Computed values

a single Ru adatom on fcc Co(100) was studied in RPBE, where its distance to the nearest Co atom (at its lowest site) equals 2.43 Å, its height above the clean surface's outermost atom (at its lowest site) equals 1.65 Å, its Bader charge (at its lowest site) equals -0.22 e and its magnitude of its Hirshfeld spin moment (at its lowest site) equals 1.92 μB.